First-principles data

Formula & Space group & System & Method & Remark & Result \\
\hline
bare W(110) & - & ordered monolayer of the amine C12H27N (R-NH2 → RNH2*, R = dodecyl), 4.04 molecules per nm², 2 per cell & optB88-vdW on rev-vdW-DF2 geometries & this kind of calculation missed its lab check; such changes were mostly too negative; noisy by about 0.05 eV & work function change upon coating -2.72 eV \\
amorphous TiO2 with 4.1 OH per nm² & - & MoCl5 adsorbed on a full inhibitor layer of 3-hexyne (bound by hexyne + H* → C6H11*; 2.7 per nm²), 1.46 nm² cell & transition-state theory on optB88-vdW//r2SCAN+rVV10 & not checked against measurements; one patch of a glass that a learned potential made; with estimated vibrations & Arrhenius activation energy for molecular desorption (400 °C) 0.91 eV; log10 of the molecular desorption rate constant in s⁻¹ at 250 °C 9.7; log10 of the molecular desorption rate constant in s⁻¹ at 400 °C 11.7; log10 of the molecular desorption rate constant in s⁻¹ at 550 °C 13.0 \\
zinc blende Ga0.75Sc0.25N with La on 16.7% of the cation sites & - & stress-free, one quasi-random Ga28Sc12La8N48 cell & r²SCAN & not checked against measurements & cell length a 4.759 Å \\
gaseous RhCp(PF3) & - & name: (cyclopentadienyl)(trifluorophosphine)rhodium & ωB97M-V without VV10//ωB97X-D3(BJ) & a ground state's spin is unsure & magnitude of the dipole moment 2.68 D \\
I scission step SiIOC(CH$_3$)(CHC(CH$_3$)(O))* → SiOC(CH$_3$)(CHC(CH$_3$)(O))* + I* on the Co/Si termination of CoSi(100) & - & - & harmonic transition-state theory on RPBE//rev-vdW-DF2 & close to its periodic image, so may depend on the cell's size & 200 °C forward rate constant, log10(k/s⁻¹) 6.7; 300 °C forward rate constant, log10(k/s⁻¹) 7.8; 400 °C forward rate constant, log10(k/s⁻¹) 8.5 \\
a-InGaZnO (In:Ga:Zn = 1:3:2) & - & H atom (neighbours Ga at 1.56 Å (which has 3 O), Zn at 1.93 Å (3 O); nearest O at 2.52 and 2.70 Å) at an O vacancy holding two H (charge +2; as one H on metal and a hydroxyl; the missing O was bonded to 1 In, 1 Ga and 2 Zn; nearest metals Ga at 1.7 Å, Zn at 2.1 Å, Zn at 2.3 Å, In at 2.8 Å and Ga at 3.5 Å) & r²SCAN & such values missed their lab check, which had only other elements; a learned potential made the glass & C_Q(²H) 0.085 MHz; asymmetry η$_Q$ of the quadrupole coupling tensor 0.13 \\
AlN (aluminium nitride) & P6$_3$mc & cleavage through a sheet of interstitial Li in the (10-10) plane, wurtzite-type, 1 Li per 4 planar primitive cells (1.62 at./nm²), electrically neutral cell, fracture through the 1.79 Å gap between atomic planes, Al and N in the outermost layer of each face & r2SCAN+rVV10 on r2SCAN geometries & not checked against measurements; may depend on the slab's thickness & change in relaxed cleavage energy per lithium atom (energy of segregation from the crystal to the cleaved surface, negative means embrittlement) -4.83 eV; relative change in relaxed cleavage energy compared with the pristine crystal -23.9 %; relaxed work of separation W$_{sep}$ (both surfaces combined) 3.99 J/m2 \\
alpha-quartz silicon(IV) oxide & P3$_2$21 & Pb$_{\mathrm{Si}}$, charge +1, spin 1/2, about C1 symmetry, nucleus: Si with 4 O at 1.58 to 1.70 Å, 1.7 Å from the atom with the most spin & r2SCAN on HSE06 geometries & HSE06, which gave the structure, may spread the hole too far; the isotropic part lacks core polarization & ²⁹Si isotropic hyperfine coupling constant 30.6 MHz; b(²⁹Si) (A∥ = a + 2b) 0.47 MHz \\
chemisorbed H atom on cyclopentadienyl-modified Mo(110) (2.3 ligands/nm²) & - & cell cross-section 1.75 nm^2 & rev-vdW-DF2 & - & minimum adsorbate–surface H–Mo distance 1.93 Å \\
gaseous CH2FO⁻ & - & singlet, anion of: fluoromethoxy radical & ωB97X-D3(BJ) & - & r(C-F) 1.613 Å; C–H bond length 1.118 Å; r(C-O) 1.261 Å \\
the reaction cyclo[C(CH2CH3)CH2CH2CHCH]* → EtCpH* + H* on Si-terminated NiSi2(111) & - & EtCpH: 1-ethylcyclopentadiene & rev-vdW-DF2 & the barrier may be too low, as DFT didn't follow the whole path & d$_{TS}$(C-H), breaking bond 2.02 Å; modulus of the imaginary harmonic frequency of the transition structure on a rigid slab 63 1/cm; q$_{Bader}$(ads) at the TS -0.88 e; zero-point energy correction to the forward activation energy -0.17 eV \\
ZnInGaO$_4$ (IGZO) & R3m & Zr$_{\mathrm{Zn}}$, ordered model, q = +2, n$_{def}$ = 1×10²⁰ cm⁻³, without phonon-carrier scattering & r2SCAN + T-matrix and Boltzmann transport & this method missed its lab check on dopants that give free carriers; the defect's scattering is probably a little low; the real, disordered material conducts heat much less well & average phonon-defect relaxation rate 1/τ at 0.5 THz, force-constant change only 0.014 ns⁻¹; average phonon-defect relaxation rate 1/τ at 1 THz, force-constant change only 0.19 ns⁻¹; average phonon-defect relaxation rate 1/τ at 1.5 THz, force-constant change only 1.1 ns⁻¹; average phonon-defect relaxation rate 1/τ at 2 THz, force-constant change only 6.1 ns⁻¹; average phonon-defect relaxation rate 1/τ at 3 THz, force-constant change only 40 ns⁻¹; average phonon-defect relaxation rate 1/τ at 4 THz, force-constant change only 30 ns⁻¹ \\
SiH4 adsorbed on Si(111), with one H on each top Si atom & - & coverage 0.87 per nm², intact & CCSD(T)-corrected RPA+rSE//r2SCAN+rVV10 & not checked against measurements & E$_{ads}$ (negative for stable adsorption) -0.14 eV \\
reaction Rh(cod)* + O* → Rh* + cyclo[CH(O)CH2CH2CHCHCH2CH2CH]* on Rh(111) & - & cod: 1,5-cyclooctadiene & RPBE//rev-vdW-DF2 & a much lower path may exist; only an estimate, as no saddle converged & activation barrier with respect to the separately adsorbed reactants 3.21 eV \\
single Cu_Al defect in the first atomic layer of IrAl(110) (Al/Ir termination) & - & - & RPBE on rescaled rev-vdW-DF2 geometries & the same calculation in rev-vdW-DF2 missed its lab check on pure metals & reaction energy ΔE for host + Cu(s) → Cu-substituted host + Al(s) 2.01 eV; segregation energy E$_{seg}$ with respect to the same type of site at a depth of 4.4 Å (negative if this site is favoured) 0.01 eV \\
a-Nb$_2$O$_5$ & - & one Ne atom, lowest-energy interstitial site of one cell, centre 2.75 Å from the nearest pristine host atom, shortest contact with the host Ne···O 2.81 Å, static configuration & r2SCAN+rVV10 & a learned potential made the glass & harmonic wavenumber ν̃ of the highest-frequency guest mode in a rigid glass matrix 130 1/cm; harmonic wavenumber ν̃ of the 2nd highest guest mode in a rigid glass matrix 90 1/cm; 3rd highest harmonic frequency of the guest (host atoms fixed) 70 1/cm \\
Ga (elemental gallium) & Cmcm & relaxed using the r2SCAN functional, a the shortest axis and b the longest & r2SCAN + spin-orbit coupling & the lattice has imaginary phonons at 295 K in one or more functionals & G/A (ballistic) across (001) 1.22 ×10¹⁵ S/m²; G/A (ballistic) across (100) 0.898 ×10¹⁵ S/m²; G/A (ballistic) across (010) 0.972 ×10¹⁵ S/m²; G/A (ballistic) across (110) 0.915 ×10¹⁵ S/m²; G/A (ballistic) across (101) 1.09 ×10¹⁵ S/m²; G/A (ballistic) across (011) 1.15 ×10¹⁵ S/m² \\
unmodified ruthenium (0001) & - & ordered monolayer of the thiol C8H18S (R-SH → RS* + ½ H2, R = octyl), 2-molecule cell, 4.54 molecules/nm² & BEEF-vdW on rev-vdW-DF2 geometries & this kind of calculation missed its lab check; such changes were mostly too negative & work function change upon coating -1.45 eV \\
reaction 2 RuCl4(g) + 17 SiH2Cl2(g) → Ru2Si3(s) + 14 SiHCl3(g) + 10 H2(g) & - & - & ωB97M-V with measured sublimation enthalpies and rev-vdW-DF2's formation energy of the solid & this method missed its lab check & enthalpy change of the reaction at 298 K -16.46 eV \\
SiH$_2$I$_2$ on the bare cobalt (0001) surface & - & non-dissociative adsorption, θ = 1.19 nm⁻² & r2SCAN+rVV10 & at best metastable, as a reacted form is lower in r2SCAN+rVV10 & deformation energy of the surface 0.09 eV; molecular deformation energy on adsorption 0.11 eV; interaction energy between the deformed adsorbate and the deformed surface -1.34 eV; nonlocal vdW term of the adsorption energy -0.63 eV; change in zero-point energy upon adsorption -0.03 eV; highest harmonic wavenumber of the adsorbate 2234 1/cm \\
GaAs (gallium monoarsenide) & F$\bar{4}$3m & N on As's site at the antiphase boundary on (110), after in-plane rigid-body translation from the ideal configuration, in the 0 charge state & HSE06 on r2SCAN geometries (VASP) & not checked against measurements; the reference site may not be converged & E$_{seg}$ at the site nearest the fault plane, negative for binding 0.363 eV; minimum segregation energy among sites near the fault, negative if attractive -0.194 eV \\
amorphous In-Zn oxide (In:Zn = 1:2) & - & O atom (bonded to 2 In and 2 Zn; 3.56 Å from the defect) at an O vacancy (charge +2; the missing O was bonded to 2 In and 2 Zn; nearest metals In at 2.2 Å, Zn at 2.3 Å, Zn at 2.4 Å, In at 2.6 Å and Zn at 3.4 Å) & r²SCAN & such values missed their lab check; a learned potential made the glass; includes a lasting rearrangement of the glass & ¹⁷O C_Q 1.89 MHz; asymmetry η$_Q$ of the quadrupole coupling tensor 0.34 \\
O interstitial in a TiN(001)/amorphous ZrO$_2$/TiN(001) stack with 5.2 additional O per nm² & - & distance to the outermost electrode plane 1.9 Å, interface 1, sheet density 8.6×10¹³ cm⁻² & GGA-PBEsol & one site in one model & defect-to-electrode electron transfer (Bader charge analysis) -0.87; net Bader charge of the O atom -1.17 e \\
isolated system of one neutral manganese atom and one neutral ruthenium atom & - & lowest unrestricted SCF solution located & scalar-relativistic Hartree-Fock & unlike r2SCAN's & N$_α$ − N$_β$ at R = 0.5 Å 3; N$_α$ − N$_β$ at R = 0.6 Å 5; N$_α$ − N$_β$ at R = 1.3 Å 1; N$_α$ − N$_β$ at R = 1.4 Å 3; N$_α$ − N$_β$ at R = 1.5 Å 3 \\
V_O in a-In-Ga-Zn-O (In:Ga:Zn = 4:1:1) & - & 174-atom model no. 7 & HSE & a learned potential made the glass; not checked against measurements & macroscopic migration barrier, highest saddle on the easiest long-range path minus deepest-site energy, q = +2 1.43 eV \\
*MoNCl + *H → *MoN + *HCl over Mo/N-terminated β-phase Mo$_2$N(001) & - & - & optB88-vdW//rev-vdW-DF2 & this method puts whole depositions too far uphill & reaction energy relative to isolated adsorbed species, without coadsorbate interactions 2.56 eV \\
amorphous gallium zinc oxide with an atomic Ga:Zn ratio of 1:1 & - & Ga atom (bonded to 5 O at 1.86 to 2.11 Å), no defects, quench #2 & r²SCAN & such values missed their lab check; a learned potential made the glass & ⁷¹Ga C_Q -15.0 MHz; asymmetry η$_Q$ of the quadrupole coupling tensor 0.32 \\
CH$_3$N(a) → CH$_3$(a) + N(a) on the Si-terminated (10$\bar{1}$2) face of NbSi$_2$ & - & - & harmonic transition-state theory on optB88-vdW//rev-vdW-DF2 & the same calculation in rev-vdW-DF2 missed its lab check on barriers; the surface itself rearranges & 200 °C forward rate constant, log10(k/s⁻¹) -4.3; 300 °C forward rate constant, log10(k/s⁻¹) -1.1; 400 °C forward rate constant, log10(k/s⁻¹) 1.1; log10 of the site-normalized backward rate constant in s⁻¹ at unit coverages, 300 °C -5.1 \\
reaction Cu(acac)2(g) + 28/9 Al(CH3)3(g) → CuAl2(s) + 10/9 Al(acac)(CH3)2(g) + 8/9 CH2CCHCCH(g) + 16/9 CO(g) + 4/3 H2(g) + 16/3 CH4(g) & - & acac: acetylacetonate & ωB97M(2) with measured sublimation enthalpies and rev-vdW-DF2's formation energy of the solid & the same calculation in ωB97M-V missed its lab check & enthalpy change of the reaction at 298 K -0.77 eV \\
gas-phase reaction SnH3(NEt2) → SnH4 + EtN=CHMe & - & - & ωB97M(2)//PBE0-D3(BJ) & not checked against measurements & Δ‡H at 298 K (one step) 251.8 kJ/mol \\
vacant Rh site at the Al-terminated (111) facet of RhAl (structure type CsCl) & - & non-reconstructed surface, lowest-γ termination & r²SCAN & this method missed its lab check on pure metals' adatoms; this ideal face wouldn't be stable in equilibrium & migration energy E$_m$ 2.44 eV; Q (E$_f$ + E$_m$) for the stoichiometric crystal at 300 °C 2.91 eV \\
*SiCl$_2$ → *SiCl + *Cl over Ni(111) & - & - & r2SCAN+rVV10//rev-vdW-DF2 & the same calculation in rev-vdW-DF2 missed its lab check & forward barrier E$_a$,fwd, referenced to the adsorbed reactant 0.15 eV; energy of the activated complex relative to the reactant in the gas phase -3.15 eV \\